DFT results

We ran WC on Mg4SnGeSi2N8 [P1] (remark: doubtful: it includes the strain energy of another functional's geometry) and found that its energy of mixing from Mg2GeSiN4 and Mg2SnSiN4 in the Pc structure is 6.835 meV/atom.